First-principles data

r²SCAN molecular dynamics run on monoclinic ZrO2(-111) hydroxylated with 4.5 bridging OH/nm², recoil ejection of Zr from the surface, kick along the outward normal to the Zr atom, which has 6 Zr-O bonds to the surface and lies 2.05 Å below the highest atom, 1.33 nm² cell at 0 K, one trajectory after a recoil of 23.0 eV, the departing fragment being the kicked atoms with any ligands that hung on them, less any that have broken away (remark: may be off, as the trajectory didn't conserve energy well) finished: magnetic moment within the departing fragment's atomic spheres (at 7.85 fs) = 0.00 μB, magnetic moment within the departing fragment's atomic spheres (at 16.21 fs) = 0.00 μB, magnetic moment within the departing fragment's atomic spheres (at 23.68 fs) = 0.00 μB, magnetic moment within the departing fragment's atomic spheres (at 34.18 fs) = 0.00 μB, magnetic moment within the departing fragment's atomic spheres (at 47.68 fs) = 0.00 μB, magnetic moment within the departing fragment's atomic spheres (at 64.18 fs) = 0.00 μB
r²SCAN molecular dynamics run on amorphous InGaZnO4 loaded with 6.0 nm⁻² HCl, starting from the bare surface, recoil ejection of GaCl from the surface, kick along the outward normal to the group GaCl as a whole with ligands that it shared with its neighbours, which has 4 Ga-O and 1 Cl-Zn bonds to the surface and whose Ga lies 3.52 Å below the highest atom, 1.16 nm² cell at 0 K, one trajectory after a recoil of 14.28 eV, the departing fragment being the kicked atoms with any ligands that hung on them, less any that have broken away (remark: may be off, as the trajectory didn't conserve energy well; a learned potential made the glass) finished: magnetic moment within the departing fragment's atomic spheres (at 106.3 fs) = 0.00 μB, magnetic moment within the departing fragment's atomic spheres (at 133.3 fs) = 0.00 μB, magnetic moment within the departing fragment's atomic spheres (at 167.8 fs) = 0.00 μB, magnetic moment within the departing fragment's atomic spheres (at 202.3 fs) = 0.00 μB, magnetic moment within the departing fragment's atomic spheres (at 248.8 fs) = 0.00 μB
r²SCAN molecular dynamics run on initially bare amorphous HfO2, then modified (O replaced by 2 F: 7.5 per nm²), recoil ejection of HfF from the surface, kick along the outward normal to the group HfF as a whole, which has 1 Hf-O and 5 Hf-F bonds to the surface and whose Hf lies 2.21 Å below the highest atom, 1.19 nm² cell at 0 K, one trajectory after a recoil of 15.19 eV, the departing fragment being the kicked atoms with any ligands that hung on them, less any that have broken away (remark: may be off, as the trajectory didn't conserve energy well; a learned potential made the glass) finished: magnetic moment within the departing fragment's atomic spheres (at 14.75 fs) = 0.00 μB, magnetic moment within the departing fragment's atomic spheres (at 27.58 fs) = 0.00 μB, magnetic moment within the departing fragment's atomic spheres (at 46.87 fs) = 0.00 μB, magnetic moment within the departing fragment's atomic spheres (at 65.16 fs) = 0.00 μB, magnetic moment within the departing fragment's atomic spheres (at 87.57 fs) = 0.00 μB, magnetic moment within the departing fragment's atomic spheres (at 116.18 fs) = 0.00 μB
r²SCAN molecular dynamics run on initially bare Si(100), with buckled dimers (p(2×2)), then modified (added F: 16.9 per nm²), recoil ejection of F from the surface, kick along the outward normal to the F atom, which has 1 F-Si bond to the surface and is outermost, 1.18 nm² cell at 0 K, one trajectory after a recoil of 4.419 eV, the departing fragment being the kicked atoms with any ligands that hung on them, less any that have broken away (remark: may be off, as the trajectory didn't conserve energy well) finished: magnetic moment within the departing fragment's atomic spheres (at 241.64 fs) = 0.07 μB, magnetic moment within the departing fragment's atomic spheres (at 287.51 fs) = 0.10 μB